Simulation summary

Within PBEsol ΔSCF on r²SCAN+rVV10 geometries, a C atom (in a molecule with no bond to the surface; bonded to 2 H, C and Si) of intact adsorbed (3-aminopropyl)triethoxysilane on low-cristobalite SiO₂ (101) facet carrying trimethylsilyloxy groups at 2.4/nm² and OH at 2.4/nm² (surface coverage 0.61 nm⁻²) (remark: not checked against measurements; one of several forms of this termination) is found to have a core-level C 1s binding-energy shift (relative to C bonded to 2 H, C and Si in gaseous APTES) of -0.50 eV. A C atom (in C4H11HfN2; bonded to 2 H, N and Hf) of the adsorbed product of the step O-Hf(NMe2)3* → O-Hf(NMe2)(NMeCH2)* + HNMe2 (earlier: Hf(NMe2)4 binds at O-H and loses NMe2 as HNMe2) on hydroxylated monoclinic HfO₂(1̄11) surface (2.3 terminal OH/nm², 2.3 bridging OH/nm²) (surface coverage 0.76 nm⁻²) was studied in PBEsol ΔSCF on r²SCAN+rVV10 geometries (remark: not checked against measurements; the product may have lower forms), where its core-level C 1s binding-energy shift relative to C bonded to 3 H and N in gaseous Hf(NMe2)4, a mean over 8 such atoms equals -2.22 eV.